Calculations on SiC [F-43m] (in shear on (001) along [110], other stresses relaxed) with RPBE (remark: not checked against measurements) yield an engineering shear strain γm corresponding to the stress maximum of 26.7 %.

With DFT (r2SCAN), we obtain for NiAl (nickel monoaluminide) [No. 221] (in shear on (001) along [100], other stresses relaxed) (remark: not checked against measurements; in r2SCAN an instability sets in before the peak) an engineering shear strain γm corresponding to the stress maximum of 22.3 %.

Calculations on W (tungsten) [No. 223] (A15 structure, in shear on (001) along [010], other stresses relaxed) with DFT (r2SCAN) (remark: not checked against measurements) yield an engineering shear strain γm corresponding to the stress maximum of 28 %.

Calculations on TaAl3 (tantalum trialuminide) [No. 139] (D022 structure, in shear on (001) along [110], other stresses relaxed) with RPBE (remark: not checked against measurements; in r2SCAN an instability sets in before the peak) yield an engineering shear strain γm corresponding to the stress maximum of 24.5 %.